optB88-vdW gives CsAgCl2 (Cmcm) a m_e* of 0.39 m0. PBEsol predicts that wolframite-type NiWO4 (-1.5% uniaxial strain along [001]) has a m_e* of 0.96 m0. r2SCAN gives Y2Mn2O7 (Fd-3m) a m_e* of 0.93 m0. r2SCAN gives NaY2FeO6 (R-3) a m_e* of 1.91 m0. LAK gives Ge2HfZrO6 (P4/mmm) (remark: doubtful) a m_e* of 0.31 m0. revPBE gives CaCrO4 (I41/amd) (+1.5% biaxial strain in the (001) plane) a m_e* of 1.56 m0. GFN1-xTB (tight binding) gives ordered Si2.5Ge0.5N4 (Pm) (+0.75% biaxial strain in the (001) plane) a m_e* of 0.92 m0. PBEsol predicts that BaMgHfTiO6 (F-43m) has a m_e* of 0.35 m0. PBE predicts that ordered Sn0.25Si0.75O2 (C2) (on the lattice of GeSi3O8) has a m_e* of 0.75 m0. optB88-vdW gives GeSi13 (R3m) (-1% biaxial strain in the (0001) plane) a m_e* of 0.27 m0. revPBE predicts that CaCdF4 (P4/mmm) (+0.8% biaxial strain in the (100) plane) has a m_e* of 0.53 m0. r2SCAN gives ordered Ge0.125Si0.875C (P3m1) a m_e* of 0.34 m0. r²SCAN+rVV10 gives WMo3SeTe7 (P3m1) (+1.5% biaxial strain in the (0001) plane, other dimensions held) a m_e* of 0.46 m0. r2SCAN predicts that ZrSn2SiO8 (Cmm2) has a m_e* of 0.36 m0. optB86b-vdW predicts that Li9P2N (R-3m) (+1.5% biaxial strain in the (10-10) plane) (remark: doubtful) has a m_e* of 0.39 m0. r2SCAN predicts that defect chalcopyrite ZnGa2S4 (+2% biaxial strain in the (001) plane, other dimensions held) has a m_e* of 0.24 m0.